Simulation summary

Task: estimate the PBEsol result for In2GaSb2Bi (space group Imm2, no. 44).
Answer: bulk modulus 42 GPa

Task: estimate the AM05 result for B2 WMo (space group Pm-3m, no. 221) (remark: doubtful).
Answer: mean Fermi velocity 5.917 10⁵ m/s

Q: What does SCAN give for CrW2NbC4 (space group Pmm2, no. 25)?
A: The theoretical band gap is 0.00 eV.

Task: estimate the PET-OMat-S (machine-learned potential) result for Bi4Se3 (space group R-3m, no. 166).
Answer: formation energy -0.25 eV per atom

Q: What does PBEsol give for Sr2GaSbO6 (space group Fm-3m) (-1% biaxial strain in the (110) plane)?
A: The hole mass (harmonic mean over directions) is 0.954 m_e, the energy relative to the unstrained cell is 2.864 meV/atom and the mean in-plane stress, positive in tension is -3.444 GPa.

Task: estimate the r2SCAN result for Pt4SiGe5 (space group Imm2, no. 44).
Answer: density of states within about 0.2 eV of the Fermi level 0.429 states/eV per atom

Q: What does PBE give for W5Mo3 (space group P2)?
A: The volume is 16.0 Å³ per atom.

Q: What does MACE-MPA-0 (machine-learned potential) give for W4MoC5 (space group Cm, no. 8) (remark: without LO-TO splitting)?
A: The highest zone-center phonon frequency is 617 cm⁻¹.

Task: estimate the PET-MAD-S 1.6 (machine-learned potential) result for LaAsTe3 (space group P21/m, no. 11).
Answer: formation energy -0.90 eV per atom

Task: estimate the PET-OMat-S (machine-learned potential) result for InGa2Al2N5 (space group R3m).
Answer: elastic constant C44 80.32 GPa, Poisson's ratio (Hill average) 0.254, Vickers hardness (empirical estimate) 14.41 GPa, longitudinal speed of sound in a polycrystal 7.471 km/s, transverse speed of sound in a polycrystal 4.290 km/s and elastic Debye temperature 617.6 K

Task: estimate the HSE06 result for TaSbO5 (space group Pm).
Answer: theoretical band gap 2.55 eV

Task: estimate the PBE result for Ga5AlAs6 (space group P3m1, no. 156) (+0.8% uniaxial strain parallel to [1-100]) (remark: doubtful: the gap is so narrow that the bands may be inverted).
Answer: hole mass (harmonic mean over directions) 0.053 m_e

Task: estimate the LDA result for Hg2SeTe (space group P-4m2, no. 115) (ε = -4.5% along [001], all other strain components zero).
Answer: energy relative to the unstrained cell 12.11 meV/atom and uniaxial stress, positive in tension -2.867 GPa

Task: estimate the PET-OMAD-S (machine-learned potential) result for MoP (space group P-6m2, no. 187).
Answer: elastic constant C44 161.2 GPa

Task: estimate the PBE result for Ba3P4 (space group Fdd2, no. 43) (constrained to the Sr3P4 lattice).
Answer: theoretical smallest direct gap 0.288 eV

Q: What does PBE give for cubic NaNbO3?
A: The theoretical band gap is 1.68 eV.
In experiments on NaNbO3 (Pm-3m), the band gap is 3.29 eV (cubic perovskite).

Q: What does PBE give for Ge3N2O3 (space group Cmc21, no. 36)?
A: The volume is 11.2 Å³ per atom.

Q: What does rev-vdW-DF2 give for epsilon-HfH2 (space group I4/mmm, no. 139) (remark: without LO-TO splitting)?
A: The highest zone-center phonon frequency is 1401 cm⁻¹.

Q: What does HSE06@PBE give for K4Li2AsP (space group Amm2) (-1.5% biaxial strain in the (001) plane)?
A: The theoretical band gap is 1.44 eV.

Task: estimate the r2SCAN result for BaSnZr2O6 (space group Pmm2, no. 25) ((001) plane strained biaxially by +1%).
Answer: longest distance from O to its first shell of neighbours 2.385 Å

Task: estimate the PBEsol result for Sc3Si2N3O4 (space group I-4m2, no. 119).
Answer: volume 9.4 Å³ per atom

Q: What does LDA give for BiCoS3 (space group P4mm, no. 99) (+1% uniaxial strain parallel to [001])?
A: The volume is 18.9 Å³ per atom.

Q: What does optB88-vdW give for SnSi7C4Ge4 (space group P3m1, no. 156) (at 5 GPa) (remark: doubtful: the cells may differ in a second way, such as a distortion that only some of them made, so their differences needn't come from the stated change)?
A: The density of states within about 0.4 eV of the Fermi level is 0.286 states/eV per atom.

Q: What does r2SCAN give for LiLaSnP2 (space group Pmmm, no. 47) (remark: doubtful: it includes the strain energy of another functional's geometry)?
A: The formation energy is -0.82 eV per atom.